Relaxed structures from a DFT study of BF3 adsorbed on bare hexagonal La2O3(0001)

They can include metastable forms and reference structures, such as a clean host or a free molecule. Learned potentials proposed many of the starting structures, and made any amorphous part.

A slab (BF3La36O54), relaxed in r2SCAN+rVV10 with the first 45 atoms held:
94
Lattice="11.7859 0 0 -5.893 10.2069 0 0 0 27" pbc="T T F"
O 1.963 1.134 5
O 5.891 1.134 5
O 9.82 1.134 5
O -0.001 4.536 5
O 3.927 4.536 5
O 7.856 4.536 5
O -1.966 7.938 5
O 1.963 7.938 5
O 5.891 7.938 5
La -0.001 2.267 5.603
La 3.928 2.267 5.603
La 7.856 2.267 5.603
La -1.965 5.67 5.603
La 1.963 5.67 5.603
La 5.892 5.67 5.603
La -3.93 9.072 5.603
La -0.001 9.072 5.603
La 3.928 9.072 5.603
O 3.926 0 7.106
O 7.855 0 7.106
O 11.784 0 7.106
O 1.962 3.402 7.106
O 5.891 3.402 7.106
O 9.819 3.402 7.106
O -0.002 6.805 7.106
O 3.926 6.805 7.106
O 7.855 6.805 7.106
La 1.96 1.131 8.585
La 5.888 1.131 8.585
La 9.817 1.131 8.585
La -0.005 4.533 8.585
La 3.924 4.533 8.585
La 7.853 4.533 8.585
La -1.969 7.936 8.585
La 1.96 7.936 8.585
La 5.888 7.936 8.585
O -0.004 2.265 9.241
O 3.924 2.265 9.241
O 7.853 2.265 9.241
O -1.968 5.668 9.241
O 1.96 5.668 9.241
O 5.889 5.668 9.241
O -3.933 9.07 9.241
O -0.004 9.07 9.241
O 3.924 9.07 9.241
O 1.96 1.135 11.011
O 5.896 1.136 11.043
O 9.81 1.136 11.043
O -0.004 4.533 11.027
O 3.924 4.534 11.027
O 7.853 4.525 11.043
O -1.966 7.934 11.011
O 1.96 7.936 11.028
O 5.885 7.935 11.011
La 0.012 2.264 11.68
La 3.909 2.265 11.68
La 7.853 2.265 11.673
La -1.961 5.682 11.68
La 1.96 5.668 11.708
La 5.881 5.682 11.679
La -3.933 9.07 11.684
La -0.013 9.057 11.68
La 3.933 9.057 11.68
O -3.933 6.83 13.14
O -5.873 10.19 13.14
O -1.993 10.19 13.141
O -1.94 3.416 13.189
O 1.96 3.383 13.154
O 5.859 3.416 13.189
O -0.018 6.809 13.154
O 3.938 6.809 13.154
O 1.96 10.171 13.189
La 5.89 1.132 14.643
La 9.816 1.132 14.643
La 7.853 4.531 14.642
La 1.96 1.121 14.67
La -0.12 4.467 14.681
La 4.04 4.466 14.681
La -1.977 7.94 14.67
La 5.897 7.941 14.67
La 1.96 8.068 14.681
O -0.021 2.233 15.238
O 3.941 2.232 15.239
O 7.853 2.265 15.226
O -2.006 5.669 15.239
O 1.96 5.667 15.216
O 5.925 5.669 15.238
O -0.024 9.1 15.238
O 3.944 9.1 15.238
O -3.933 9.069 15.268
B 1.96 5.668 16.643
F 0.798 5.002 17.117
F 3.117 4.995 17.117
F 1.964 7.007 17.116

A slab (BF3La36O54), relaxed in r2SCAN+rVV10 with the first 45 atoms held:
94
Lattice="11.7859 0 0 -5.893 10.2069 0 0 0 27" pbc="T T F"
O 1.963 1.134 5
O 5.891 1.134 5
O 9.82 1.134 5
O -0.001 4.536 5
O 3.927 4.536 5
O 7.856 4.536 5
O -1.966 7.938 5
O 1.963 7.938 5
O 5.891 7.938 5
La -0.001 2.267 5.603
La 3.928 2.267 5.603
La 7.856 2.267 5.603
La -1.965 5.67 5.603
La 1.963 5.67 5.603
La 5.892 5.67 5.603
La -3.93 9.072 5.603
La -0.001 9.072 5.603
La 3.928 9.072 5.603
O 3.926 0 7.106
O 7.855 0 7.106
O 11.784 0 7.106
O 1.962 3.402 7.106
O 5.891 3.402 7.106
O 9.819 3.402 7.106
O -0.002 6.805 7.106
O 3.926 6.805 7.106
O 7.855 6.805 7.106
La 1.96 1.131 8.585
La 5.888 1.131 8.585
La 9.817 1.131 8.585
La -0.005 4.533 8.585
La 3.924 4.533 8.585
La 7.853 4.533 8.585
La -1.969 7.936 8.585
La 1.96 7.936 8.585
La 5.888 7.936 8.585
O -0.004 2.265 9.241
O 3.924 2.265 9.241
O 7.853 2.265 9.241
O -1.968 5.668 9.241
O 1.96 5.668 9.241
O 5.889 5.668 9.241
O -3.933 9.07 9.241
O -0.004 9.07 9.241
O 3.924 9.07 9.241
O 1.96 1.131 11.028
O 5.888 1.123 11.043
O 9.818 1.131 11.027
O -0.004 4.533 11.027
O 3.921 4.532 11.011
O 7.856 4.532 11.01
O -1.961 7.94 11.043
O 1.953 7.94 11.043
O 5.888 7.94 11.011
La -0.004 2.265 11.708
La 3.917 2.279 11.68
La 7.86 2.279 11.68
La -1.977 5.654 11.68
La 1.968 5.654 11.68
La 5.889 5.668 11.684
La -3.949 9.069 11.68
La -0.005 9.07 11.674
La 3.94 9.069 11.68
O 5.89 3.428 13.14
O 3.949 6.788 13.14
O 7.828 6.788 13.14
O 3.896 0.014 13.188
O 7.882 0.014 13.19
O 1.973 3.407 13.155
O 9.803 3.408 13.155
O -0.004 6.768 13.188
O 5.889 10.188 13.155
La 5.889 1.129 14.643
La -1.967 7.937 14.643
La 1.959 7.937 14.642
La 2.075 1.065 14.68
La 9.702 1.065 14.681
La 3.933 4.539 14.67
La 7.845 4.538 14.671
La -0.004 4.667 14.681
La 5.889 7.926 14.67
O -0.004 2.265 15.215
O 3.961 2.267 15.238
O 7.817 2.267 15.24
O -1.988 5.699 15.239
O 1.98 5.698 15.238
O -3.916 9.038 15.239
O 3.908 9.037 15.239
O -0.004 9.07 15.225
O 5.888 5.668 15.268
B -0.004 2.265 16.643
F 1.157 1.597 17.116
F 10.624 1.595 17.117
F -0.004 3.604 17.117
